DFT results

| crystal | space group | method | remark | energy of mixing ΔE_mix (reference states: YCuS2 and YCuTe2, both in space group P3m1) [meV/atom] |
|---|---|---|---|---|
| ordered YCuTe0.5S1.5 | Cm | DFT-HSE06 | doubtful: it includes the strain energy of another functional's geometry | 72.53 |